Computed values

DFT-r2SCAN gives Ga$_{20}$Mo$_{4}$Te (space group #87) a mean atoms-in-molecules (AIM) basin volume for Mo of 16.4 Å3, a mean atoms-in-molecules (AIM) basin volume for Ga of 17.3 Å3 and a mean atoms-in-molecules (AIM) basin volume for Te of 31.9 Å3.